Simulation summary

Formula	Space group	System	Method	VBM depth below vacuum [eV]
InAl4PSb4	I-4	(100) surface, 19.2 Å film	HSE06	5.32